Computed values

crystal, symmetry, case, method, result
ordered GaAs0.25Sb0.75, "R3m, rhombohedral", -, TPSS, density of states within about 0.2 eV of the Fermi level 0.034 states/eV per atom
tetragonal CuSrO2, -, +1.2% uniaxial strain along [110], GGA-PBEsol, "density of states within about 0.2 eV of the Fermi level 0.180 states/eV per atom; mean Fermi velocity 6.692 10⁵ m/s; Drude plasma energy (mean over directions) 4.105 eV; resistivity times mean free path, ρλ (mean over directions) 20.20 10⁻¹⁶ Ω m²; energy relative to the unstrained cell 1.467 meV/atom; uniaxial stress, positive in tension 3.028 GPa"